According to rev-vdW-DF2, cleavage of chlorine from surface-bound SiHCl, with SiH and Cl both staying adsorbed, on tetragonal WSi$_{2}$(112) terminated by silicon (remark: not checked against measurements) has a reaction energy (each species adsorbed separately) of -0.32 eV. According to optB88-vdW//rev-vdW-DF2, the surface reaction CH$_{3}$CHCHC(ads) → CH$_{2}$CHCHC(ads) + H(ads) on C49-TiSi$_{2}$(021) with Si termination (lattice parameters a < c < b) (remark: not checked against measurements) has a reaction energy (each species adsorbed separately) of 0.09 eV. According to optB88-vdW//rev-vdW-DF2, the reaction Ti(N(CH3)2)4* → Ti(CH3NCH2)(N(CH3)2)3* + H* on Al-terminated γ-TiAl(110) (remark: this method puts whole depositions too far uphill) has a reaction energy (each species adsorbed separately) of -0.25 eV. At the optB88-vdW//r2SCAN+rVV10 level, the reaction HfI4 → HfI3* + I* on clean Cu(111) (0.88 nm² cell) (remark: not checked against measurements) shows a reaction energy (from the separated reactants to the adsorbed products) of -2.14 eV. At the RPBE//r2SCAN+rVV10 level, the reaction APTES → Si(OEt)2(C3H8N)* + OEt* (APTES = (3-aminopropyl)triethoxysilane) on bare W(110) (1.13 nm² cell) (remark: not checked against measurements) shows a reaction energy (from the separated reactants to the adsorbed products, with the surface annealed) of -0.85 eV. At the optB88-vdW//r2SCAN+rVV10 level, the reaction Ru(dmbd)(CO)3 → C9H9O3Ru* + H* (by C-H scission; Ru(dmbd)(CO)3 = tricarbonyl(2,3-dimethylbutadiene)ruthenium) at a full inhibitor layer of butanal (bound by butanal → C4H7O* + ½ H2; 3.8 per nm²) on bare Ru(0001) (1.57 nm² cell) (remark: not checked against measurements; a product has no bond to the surface, and might desorb; the inhibitors move aside, over an unknown barrier) shows a reaction energy (from the separated reactants to the adsorbed products) of 0.39 eV. At the RPBE//rev-vdW-DF2 level, IrH(PF$_{3}$)$_{3}$* -> Ir(PF$_{3}$)$_{3}$* + H* on IrSi(011) with Si termination, in the b < a < c setting (remark: this method puts whole depositions too far uphill) shows a reaction energy (each species adsorbed separately) of -0.36 eV. At the RPBE//rev-vdW-DF2 level, AlH(CH$_{2}$CHCH$_{2}$)(ads) → AlH(ads) + CH$_{2}$CHCH$_{2}$(ads) on mixed-terminated (Al/Ir) IrAl(110) (remark: this method puts whole depositions too far uphill) shows a reaction energy (each species adsorbed separately) of -0.27 eV. According to HSE06-D3(BJ)//r2SCAN+rVV10, the reaction [C4H9O3P]H* + Hf(NEtMe)4 → [C4H9O3P]Hf(NEtMe)3* + HNEtMe (Hf(NEtMe)4 = tetrakis(ethylmethylamido)hafnium) at a full inhibitor layer of butylphosphonic acid (bound by BuPO3H2 + OH* → PC4H10O3* + H2O; 3.4 per nm²), less one molecule per cell, on a-SiO$_{2}$ with a surface OH coverage of 4.1 per nm² (1.45 nm² cell) (remark: not checked against measurements; a chelated product may be lower; one patch of a glass that a learned potential made; the slab has a lower form) has a reaction energy (from the separated reactants to the adsorbed products) of -2.61 eV and a reaction energy (from the separated reactants to the separated products) of -2.15 eV. At the RPBE//rev-vdW-DF2 level, the surface reaction CCHCHCHO* + O* ⟶ CCHCCHO* + OH* on the Mo(321) slab (remark: not checked against measurements) shows a reaction energy (each species adsorbed separately) of -0.08 eV. At the r2SCAN+rVV10 level, the reaction Si-F + H2O → Si-OH + HF of one molecule with one Si-F bond in amorphous fluorinated silicon oxide (SiOF) with 7 at.% fluorine (simulation cell Si$_{36}$F$_{8}$O$_{68}$) (mean over 3 typical bonds) (remark: this method missed its lab check on reaction energies; the glass is a bond-switching model) shows a reaction energy (from the free gas and the empty glass, with the by-product removed to the gas, negative if favourable) of 0.31 eV. At the ωB97M-V//r2SCAN+rVV10 level, the etch step HCl(g) → Cl (on 1 Al) + H (on 1 O) (HCl splitting its H-Cl bond, starting over Al and O) on unmodified α-Al$_{2}$O$_{3}$(0001) surface (1.37 nm² cell) (remark: not checked against measurements) shows a reaction energy (from the separated reactants to the product) of -2.19 eV. At the optB88-vdW//rev-vdW-DF2 level, CCHCHCHCHC* → CCHCHCHCC* + H* on Ir(111) (remark: not checked against measurements) shows a reaction energy (each species adsorbed separately) of 0.34 eV. According to rev-vdW-DF2, the reaction SiCl2N(CH3)2* → SiClN(CH3)2* + Cl* on Ru/Si-terminated CsCl-type RuSi(110) (remark: not checked against measurements) has a reaction energy (each species adsorbed separately) of 0.21 eV. At the r2SCAN+rVV10//rev-vdW-DF2 level, the reaction CCHCHCHC* → CHCHCHC* + C* on Rh(111) precovered with 6.0 O per nm² (1.01 nm² cell) (remark: not checked against measurements; the slab's lower magnetic state isn't used) shows a reaction energy (each species adsorbed separately) of 0.84 eV. According to rev-vdW-DF2, the reaction CoH* → Co* + H* on Al/Co-terminated CoAl(110) (remark: this method puts whole depositions too far uphill; the program warned about an electronic state) has a reaction energy (each species adsorbed separately) of -0.40 eV.